{"formula": "alpha-Al2O3", "case": "Cl_O–Zn_Al pair, charge +1, spin 1/2, about C1 symmetry, nucleus: Al with 6 O at 1.82 to 2.01 Å, 1.87 Å from the atom with the most spin", "xc": "DD-PBE0 on HSE06 geometries", "²⁷Al CQ [MHz]": -3.05, "spin-up minus spin-down electron count in the atom's Voronoi cell [electrons]": -0.009}
{"formula": "Co", "sg": "P63/mmc", "case": "(4-1-30) surface, unreconstructed, terrace ending in a close pair of planes, vicinal to (10-10), lowest-energy edge termination in PBEsol, whose least coordinated atom is Co with 7 neighbours", "measured": "Co (phase not stated): mean surface energy = 1.95 J/m² (at melting point)", "xc": "LDA on rescaled PBEsol geometries", "remark": "not checked against measurements", "surface energy σ [J m⁻²]": 3.19}
{"formula": "beta-Ga2O3", "sg": "C2/m", "case": "Al on Ga's site next to Ca on Ga's site, charge +1, spin 1, on the Ga site with 6 O at a mean 2.00 Å and the Ga site with 6 O at a mean 2.00 Å, about C1 symmetry, nucleus: Ga with 4 O at 1.80 to 1.92 Å, 3.86 Å from the atom with the most spin", "xc": "r2SCAN on HSE06 geometries", "remark": "the isotropic part lacks core polarization; in a test radical the isotropic part was over 25% off the all-electron value", "⁶⁹Ga isotropic hyperfine coupling [MHz]": -36.9, "anisotropic part (A∥ − a_iso)/2 of the ⁶⁹Ga hyperfine interaction [MHz]": 0.81}
{"formula": "dimerized Ge(100)-(2×1) with one terminal Ge-F bond per dimer atom", "case": "etch step (*Ge)2(*GeF)GeF + NH3(g) → (*Ge)2(*GeF)Ge(NH2) + HF(g) (NH3 replacing F), 1.28 nm² cell", "xc": "rev-vdW-DF2//r2SCAN+rVV10", "remark": "r2SCAN+rVV10 missed its lab check on barriers; a lower path may exist", "ΔE‡ relative to the adsorbed reactants [eV]": 0.49, "relative TS energy (separated reactants = 0) [eV]": -0.45, "Ea,rev (from an intermediate) [eV]": 0.17, "overall reaction barrier, taken as the greatest climb from any state to a later one on the energy profile including desorption [eV]": 1.14}